CrPd₆Zn in Pmmm, Ni at the Zn position (NiZn), 1 of 4 replaced
functional: DFT (r2SCAN)
density of states within about 0.4 eV of the Fermi level: 0.958 states/eV per atom
spin polarisation near the Fermi level: -8.67 %
net spin moment of the cell: 2.889 μB
largest spin moment on one atom: 3.449 μB

Ag2RhAu in Cmmm
functional: MVS
density of states within about 0.4 eV of the Fermi level: 0.643 states/eV per atom
spin polarisation near the Fermi level: -47.31 %
largest spin moment on one atom: 0.899 μB